{"compound": "monoclinic Pt₄ZrSTe₉", "space_group": "Cm", "method": "DFT-LDA", "density of states within about 0.4 eV of the Fermi level [states/eV per atom]": 0.303}
{"compound": "BeCdZnSe3", "space_group": "Imm2", "system": "-1.2% uniaxial strain along [010]", "method": "MACE-MPA-0 (machine-learned potential)", "energy relative to the unstrained cell [meV/atom]": 0.799, "uniaxial stress, positive in tension [GPa]": -0.921}
{"compound": "monoclinic WAu₂Ni₂", "space_group": "C2/m", "method": "MACE-MPA-0 (machine-learned potential)", "lowest optical phonon at the zone centre (negative if imaginary) [cm⁻¹]": 80.59}
{"compound": "cubic Ca₂AlNbO₆", "space_group": "Fm3̄m", "method": "vdW-DF2", "computed smallest direct gap [eV]": 2.944}
{"compound": "orthorhombic LaZn₂GeC", "space_group": "Cmcm", "system": "-0.8% biaxial strain parallel to (001)", "method": "GGA-PBEsol", "volume [Å³/atom]": 16.9}
{"compound": "α-Sn", "space_group": "Fd-3m", "method": "r²SCAN", "density [g/cm³]": 5.573, "mean distance to the nearest neighbour [Å]": 2.843, "lattice constant a [Å]": 6.565, "mean distance from the Sn site to its 4 nearest neighbours [Å]": 2.843, "lab value": "density 5765 kg/m³ (α-Sn, 274 K), a = 6.489 Å (298 K, semiconducting form)"}
{"compound": "hexagonal TaNb₂MoS₈", "space_group": "P6̄m2", "method": "r²SCAN+D3(BJ)", "volume [Å³/atom]": 19.1}
{"compound": "Y2GaAl4Si", "space_group": "Amm2", "system": "-1.5% biaxial strain in the (001) plane", "method": "GGA-PBEsol", "density of states within about 0.2 eV of the Fermi level [states/eV per atom]": 0.202, "mean in-plane stress, positive in tension [GPa]": -1.290}
{"compound": "Ca3SiO5", "space_group": "I4/mcm", "method": "rigid-ion Morse (force field)", "shear modulus (Hill average) [GPa]": 54.61, "Young's modulus (Hill average) [GPa]": 138.0, "elastic constant C11 [GPa]": 150.9, "elastic constant C12 [GPa]": 56.11, "elastic constant C13 [GPa]": 74.17, "elastic constant C33 [GPa]": 169.0, "lab value": "Ca3SiO5 (phase not stated): Young's modulus 135 GPa"}
{"compound": "trigonal RbAgSiCl₆", "space_group": "P312", "method": "GGA-PBEsol", "remark": "doubtful", "hole mass (harmonic mean over directions) [m_e]": 4.219, "Poisson's ratio (Hill average)": 0.366, "longitudinal speed of sound in a polycrystal [km/s]": 2.856, "transverse speed of sound in a polycrystal [km/s]": 1.313, "elastic Debye temperature [K]": 143.8}
{"compound": "tetragonal MnRh₅Cu₂", "space_group": "I4/mmm", "method": "MACE-MPA-0 (machine-learned potential)", "energy of formation [eV/atom]": -0.03}
{"compound": "triclinic AlGa₄NP₄", "space_group": "P1", "system": "(001) plane strained biaxially by -2.4%, remaining dimensions unchanged", "method": "PET-OMAD-S (machine-learned potential)", "energy relative to the unstrained cell [meV/atom]": 15.16, "mean in-plane stress, positive in tension [GPa]": -5.924}